Calculated properties

* chlorine interstitial at the WSi$_{2}$(110)/Si(111) interface, at a coverage of 1.95 × 10¹⁴ atoms cm⁻²: HSE06 (remark: another sort of site lies lower; the contact is strongly strained; a lone dopant may differ; an idealized interface; the same calculation in r2SCAN failed its lab check) energy relative to the main interface site (as an interstitial, in the interior of Si) 2.16 eV, energy relative to the main interface site (in place of Si, in the second atomic layer of Si) -0.63 eV, energy relative to the main interface site (as an interstitial, in the interface) 0.00 eV, energy relative to the main interface site (as an interstitial, in the interior of WSi2) 9.44 eV
* Pd$_{6}$Au$_{2}$Sb (#12): r2SCAN field gradient Vzz (Au) -5.62 ×10²¹ V/m², field gradient's asymmetry (Au) 0.23, quadrupole coupling size (Au) 74.3 MHz, highest NQR line (Au) 37.5 MHz
* Hf3GeO8 (P-43m), Cr on Hf's site: r2SCAN with HSE06 band edges transition level above valence band (+2/+1) 0.95 eV, transition level below conduction band (+2/+1) 5.16 eV
* monolayer BiOBr in contact with TaN(100): r2SCAN+rVV10 with HSE06 band edges (remark: this method failed a lab check: a barrier's change between two contacts, against spectra) electron barrier -0.888 eV